DFT results

[hybrid DFT (HSE06)] half-Heusler HfPtSn: computed band gap = 1.24 eV